formula, symmetry, system, expt., theory, remark, result
Bi4PO4Cl, C2/m, -, -, vdW-DF-C09, doubtful: the gap is so narrow that the bands may be inverted, direction-averaged hole mass mh (harmonic mean) 0.327 m0
rhombohedral ordered Mg0.5Zn0.5O(10-10) surface, "R-3m, no. 166", 5.3-Å-thick slab, -, DFT (PBE), -, ionization energy 4.9 eV
cubic CsTlCl3, "Fm-3m, no. 225", -, CsTlCl3 (perovskite): optical gap = 2.5 eV (approximate), WC, -, computed E_gap 0.9 eV
2H-TaS2, -, "V_S⁰, supercell of 24 atoms", -, DFT (PBEsol), doubtful, D(E) averaged from about 0.4 eV below to about 0.4 eV above EF 0.488 states/eV per atom
trigonal K2PtF6, "P-3m1, no. 164", "O_F, 8.33% O doping", -, DFT (PBEsol), doubtful, length of lattice vector a 5.724 Å; cell length c 4.547 Å; average distance from the impurity site to its closest neighbour 1.846 Å; relative change in volume per atom 0.679 %
monoclinic ordered BiSbSe0.5S0.5Te2, "Cm, no. 8", -, -, DFT (PBE), -, computed E_gap 0.5 eV
TiAl, P-6m2, -, -, PET-OMat-S (machine-learned potential), -, volume per atom 17 A^3/atom
monoclinic YNbO4, "P2/c, no. 13", "V_Y⁰, supercell of 24 atoms", -, optB88-vdW, -, total magnetic moment per cell 2.999 μ_B; max. atomic spin moment ms 0.532 μ_B
PtSn4, Ccce, "(001) surface, 6.4 Å film", -, DFT (r2SCAN), -, D(E) averaged from about 0.2 eV below to about 0.2 eV above EF 0.462 states/eV per atom
trigonal SnGe2, "P3m1, no. 156", "V_Sn⁰ (site 1 of 2), Sn-rich case, periodic cell with 24 atoms", -, PBE+D3, doubtful: it includes the strain energy of another functional's geometry, formation energy 2.0 eV
trigonal HgZn2Te3(11-20) surface, "P3m1, no. 156", 8.8-Å-thick slab, -, HSE06@PBE, -, E_vac − E_CBM 3.5 eV
α-GaN, -, "V_N⁰, +2% biaxial strain in the (0001) plane, 36-atom supercell", -, hybrid DFT (HSE06), doubtful, total magnetic moment per cell 0.250 μ_B; max. atomic spin moment ms 0.010 μ_B